{"formula": "Nb₃C₂As", "sg": "P6₃/mmc", "xc": "DFT-r2SCAN", "dNN(Nb–C) [Å]": 2.19, "dNN(Nb–As) [Å]": 2.68}
{"formula": "CaRuSn4", "sg": "I4/mcm", "xc": "DFT-r2SCAN", "dNN(Ru–Sn) [Å]": 2.83, "dNN(Ca–Ru) [Å]": 3.21}